Computed values

* gas-phase reaction Mo(cyclo[CH2CHCHCHCHCHCH])(CO)2 + Si(OH)3(Si(OH)3) → Mo(cyclo[CH2CHCHCHCHCHCH])(Si(OH)3)2(CO)2, second reactant: a molecular model of an oxygen vacancy, which is an Si-Si bond; surface modeled: silica: ωB97X-D3(BJ) Hirshfeld charge on the Mo in the first reactant 0.37 e, Si-Si distance (reacting bond in the second reactant) 2.32 Å, Si-Si Mayer bond order (reacting bond in the second reactant) 0.88, Hirshfeld charge on the Si at the reaction site in the second reactant 0.42 e